Computed values

When As on Ga's site in wurtzite GaN (P63mc) (net spin 1 μB at charge +1 and 0 μB at charge 0) is calculated with HSE06 (remark: one charge is never the lowest (negative U); such values missed their lab check), the relaxation energy (charge +1, from the geometry of charge 0) is 1.33 eV and the relaxation energy (charge 0, from the geometry of charge +1) is 0.99 eV.
When Hf-site Al (Al_Hf) in monoclinic HfO2 (net spin 2 μB at charge +1 and 1 μB at charge 0) is calculated with HSE06 (remark: the same atoms are lower as another defect; from an extrapolated curve; such values missed their lab check), the relaxation energy (charge +1, from the geometry of charge 0) is 0.98 eV and the Huang Rhys factor (charge +1, from the geometry of charge 0) is 29.
When O-site C (C_O) in beta-Ga2O3 (C2/m) (on the O site with 3 Ga neighbours at a mean 1.91 Å, net spin 0 μB at charge +4 and 1 μB at charge +3, in a metastable form at charge +4) is calculated with HISS (remark: it has rearranged away from the named sites; one charge is never the lowest (negative U); an unsure charge correction; such values missed their lab check), the relaxation energy (charge +4, from the geometry of charge +3) is 1.71 eV, the Huang Rhys factor (charge +4, from the geometry of charge +3) is 45, the effective phonon energy (charge +4, along the +4/+3 configuration coordinate) is 34 meV, the relaxation energy (charge +3, from the geometry of charge +4) is 1.63 eV, the Huang Rhys factor (charge +3, from the geometry of charge +4) is 39 and the effective phonon energy (charge +3, along the +4/+3 configuration coordinate) is 37 meV.
We ran HISS on Ge on Si's site in beta-Si3N4 (P63/m) (net spin 1 μB at charge -1 and 0 μB at charge -2) (remark: one charge is never the lowest (negative U); it has rearranged away from the named sites; such values missed their lab check) and found that its relaxation energy (charge -1, from the geometry of charge -2) is 1.90 eV and its relaxation energy (charge -2, from the geometry of charge -1) is 2.89 eV.
We ran r2SCAN on Si-site Ti (Ti_Si) in 4H-SiC (on the quasi-cubic site of Si, net spin 0 μB at charge 0 and 1 μB at charge -1) (remark: one charge would lose its carrier to a band; from an extrapolated curve; such values missed their lab check) and found that its relaxation energy (charge -1, from the geometry of charge 0) is 0.26 eV and its Huang Rhys factor (charge -1, from the geometry of charge 0) is 4.5.
When an Au–Al defect pair (Au_Si–Al_Si) in diamond cubic Si (Fd-3m) (net spin 2 μB at charge 0 and 1 μB at charge -1) is calculated with HSE06 (remark: the spin is unsure; such values missed their lab check), the relaxation energy (charge 0, from the geometry of charge -1) is 0.14 eV, the Huang Rhys factor (charge 0, from the geometry of charge -1) is 9.4, the effective phonon energy (charge 0, along the 0/-1 configuration coordinate) is 15 meV, the relaxation energy (charge -1, from the geometry of charge 0) is 0.14 eV, the Huang Rhys factor (charge -1, from the geometry of charge 0) is 9.6 and the effective phonon energy (charge -1, along the 0/-1 configuration coordinate) is 15 meV.
When Y on Al's site next to a vacancy of Al in wurtzite AlN (P63mc) (net spin 2 μB at charge -1 and 1 μB at charge -2, in a metastable form at charge -1) is calculated with r2SCAN (remark: such values missed their lab check), the relaxation energy (charge -1, from the geometry of charge -2) is 0.52 eV, the Huang Rhys factor (charge -1, from the geometry of charge -2) is 9.9, the effective phonon energy (charge -1, along the -1/-2 configuration coordinate) is 39 meV, the relaxation energy (charge -2, from the geometry of charge -1) is 0.60 eV, the Huang Rhys factor (charge -2, from the geometry of charge -1) is 11 and the effective phonon energy (charge -2, along the -1/-2 configuration coordinate) is 44 meV.
When a vacancy of O in Si2N2O (Cmc21) (net spin 1 μB at charge -1 and 0 μB at charge -2) is calculated with HSE06 (remark: a lower electronic state was found; such values missed their lab check), the relaxation energy (charge -1, from the geometry of charge -2) is 1.65 eV, the Huang Rhys factor (charge -1, from the geometry of charge -2) is 35, the effective phonon energy (charge -1, along the -1/-2 configuration coordinate) is 43 meV, the relaxation energy (charge -2, from the geometry of charge -1) is 1.10 eV, the Huang Rhys factor (charge -2, from the geometry of charge -1) is 21 and the effective phonon energy (charge -2, along the -1/-2 configuration coordinate) is 44 meV.
When Tc on Ga's site in InGaZnO4 (P2/m) (with its cations ordered, net spin 3 μB at charge +1 and 4 μB at charge 0) is calculated with HSE06 (remark: from an extrapolated curve; such values missed their lab check), the relaxation energy (charge 0, from the geometry of charge +1) is 1.28 eV and the Huang Rhys factor (charge 0, from the geometry of charge +1) is 36.
When Cd on Si's site in zinc-blende SiGe (F-43m) (an ordered alloy, net spin 1 μB at charge -1 and 0 μB at charge -2) is calculated with HISS (remark: such values missed their lab check), the relaxation energy (charge -1, from the geometry of charge -2) is 0.15 eV, the Huang Rhys factor (charge -1, from the geometry of charge -2) is 8.0, the effective phonon energy (charge -1, along the -1/-2 configuration coordinate) is 19 meV, the relaxation energy (charge -2, from the geometry of charge -1) is 0.18 eV, the Huang Rhys factor (charge -2, from the geometry of charge -1) is 8.1 and the effective phonon energy (charge -2, along the -1/-2 configuration coordinate) is 22 meV.
We ran HISS on a Sn–Mg defect pair (Sn_Si–Mg_Si) in quartz (SiO2) (P3221) (net spin 1 μB at charge -1 and 0 μB at charge -2, in a metastable form at charge -2) (remark: such values missed their lab check) and found that its relaxation energy (charge -1, from the geometry of charge -2) is 1.42 eV, its Huang Rhys factor (charge -1, from the geometry of charge -2) is 73, its effective phonon energy (charge -1, along the -1/-2 configuration coordinate) is 16 meV, its relaxation energy (charge -2, from the geometry of charge -1) is 1.77 eV, its Huang Rhys factor (charge -2, from the geometry of charge -1) is 110 and its effective phonon energy (charge -2, along the -1/-2 configuration coordinate) is 13 meV.
When a Zr vacancy (V_Zr) in m-ZrO2 (net spin 1 μB at charge -1 and 0 μB at charge -2, in a metastable form at charge -1) is calculated with HSE06 (remark: one charge is never the lowest (negative U); such values missed their lab check), the relaxation energy (charge -1, from the geometry of charge -2) is 1.53 eV, the Huang Rhys factor (charge -1, from the geometry of charge -2) is 51, the effective phonon energy (charge -1, along the -1/-2 configuration coordinate) is 26 meV, the relaxation energy (charge -2, from the geometry of charge -1) is 1.60 eV, the Huang Rhys factor (charge -2, from the geometry of charge -1) is 43 and the effective phonon energy (charge -2, along the -1/-2 configuration coordinate) is 34 meV.